Mg<sub>2</sub>Cr<sub>2</sub>O<sub>7</sub>, thin film exposing the (110) face, about 15 Å thick (on the ordered crystal's own axes) / r²SCAN / largest on-site spin moment: 1.474 Bohr magnetons
triclinic CrCo<sub>3</sub>Te<sub>4</sub>Br<sub>4</sub> [P1] / rVV10 / largest on-site spin moment: 2.938 Bohr magnetons / energy relative to the composition-weighted average of CoTeBr and CrTeBr in their C2/m forms: 17.39 meV per atom
SrCuCo2F8 [Cmmm], (010) surface plane, 3.6 Å film / HISS / largest on-site spin moment: 2.739 Bohr magnetons
tetragonal Cs<sub>2</sub>IrBr<sub>5</sub> [P4/mmm] / HSE / largest on-site spin moment: 0.003 Bohr magnetons
monoclinic CaCoAsO<sub>4</sub>F [C2/c] / r²SCAN / largest on-site spin moment: 2.643 Bohr magnetons
orthorhombic In<sub>2</sub>MnTeO<sub>8</sub> [Cmmm], (100) face, 9.9 Å film / r²SCAN / largest on-site spin moment: 2.656 Bohr magnetons
orthorhombic Ca<sub>3</sub>CrN<sub>3</sub> [Cmcm], neutral V<sub>N</sub> (site 2 of 2), 28-atom cell / r2SCAN+rVV10 (remark: doubtful: differences from other cells or methods may come from unequal k-meshes, smearings or other settings) / largest on-site spin moment: 1.886 Bohr magnetons
rhombohedral Cs<sub>4</sub>KLiFe<sub>2</sub>F<sub>12</sub> [R-3m] / r2SCAN+rVV10 / largest on-site spin moment: 4.142 Bohr magnetons